Ba1 Ga1 H1 Sn1 (P3m1), vacancy on the Ga sublattice (V_Ga) | r²SCAN with HSE06 band edges (remark: further charges may be stable) | ε(-1/-2) − E_v 0.23 eV | E_c − ε(-1/-2) 0.59 eV | ε(-2/-3) − E_v 0.63 eV | E_c − ε(-2/-3) 0.19 eV
Nb2SiTe4 (P21/c), As on Te's site, site 4e at 0.38 0.52 0.62 | r²SCAN+rVV10 with HSE06 band edges | ε(0/-1) − E_v 0.09 eV | E_c − ε(0/-1) 0.29 eV